| Compound | Symmetry | Functional | E_f [eV atom⁻¹] | expt. |
|---|---|---|---|---|
| NaWO3(OH)·H2O | P21 | r2SCAN+rVV10 | -1.7 | - |
| CsSnVO4 | P3m1, No. 156 | r2SCAN+rVV10 | -2.2 | - |
| Zn2In2N3F | Pmc21, No. 26 | r2SCAN+rVV10 | -0.6 | - |
| RhSeCl | P63mc, No. 186 | r2SCAN+rVV10 | -0.8 | - |
| Li13Mg8Cu15Sb4 | P-3m1, No. 164 | DFT (r2SCAN) | -0.3 | - |
| AuSeBr | P21/c | rev-vdW-DF2 | -0.1 | - |
| Ba5SrC12O12N12 | P-1, No. 2 | r2SCAN+rVV10 | -1.4 | - |
| Rb2CuF6 | I4/mmm, No. 139 | DFT (r2SCAN) | -2.2 | - |
| C4H2N2 | P-1, No. 2 | HSE06+D3 | 0.3 | - |
| RbSn2F5 | Imm2, No. 44 | r2SCAN+rVV10 | -2.6 | - |
| MoO3 (molybdic oxide) | R3c, No. 161 | DFT (r2SCAN) | -2.1 | MoO3 (Pnma): formation enthalpy -755 kJ/mol (298 K) |
| NaInPb6 | Fm-3m, No. 225 | DFT (r2SCAN) | -0.1 | - |
| Na2LiRhH6 | P-3m1, No. 164 | r2SCAN+rVV10 | -0.4 | - |
| BaPtAs | P63/mmc | DFT (r2SCAN) | -1.1 | - |
| huntite-type terbium aluminum borate | - | DFT (r2SCAN) | -3.1 | - |
| SrCa2C3S | P21, No. 4 | DFT (r2SCAN) | -0.8 | - |
| LiIrPtAl | F-43m, No. 216 | DFT (r2SCAN) | -0.8 | - |
| NbCuBe | Imma, No. 74 | DFT (r2SCAN) | -0.1 | - |
| NiGeSe | Pca21, No. 29 | DFT (r2SCAN) | -0.3 | - |
| ScBC | Cmcm, No. 63 | r2SCAN+rVV10 | -0.6 | - |
| NH4GeF3 | R3m, No. 160 | DFT (r2SCAN) | -1.4 | - |
| Sn(NH2)2F2 | C2/m, No. 12 | HSE06+D3 | -1.1 | - |
| Na2HSI | R3m, No. 160 | HSE06+D3 | -1.1 | - |
| CsGeI2Br | Pc, No. 7 | r2SCAN+rVV10 | -1.0 | - |
| Cs2KAl3F12 | R-3m, No. 166 | DFT (r2SCAN) | -3.7 | - |
| AgNbMoO6 | P-421m | PBE0 | -1.9 | - |
| Li2LaGeN2 | P21/m | r2SCAN+rVV10 | -0.8 | - |
| Be(NH2)2 | Ibam, No. 72 | r2SCAN+D3 | -0.6 | - |
| PbSnSb2Te2 | P3m1, No. 156 | DFT-PBEsol | -0.2 | - |
| Ba2Au | R-3m, No. 166 | r2SCAN+rVV10 | -0.5 | - |
| RbBa3Bi4O12 | R-3c, No. 167 | DFT (r2SCAN) | -1.8 | - |
| K2Pb2Nb4O13 | Amm2, No. 38 | DFT (r2SCAN) | -2.5 | - |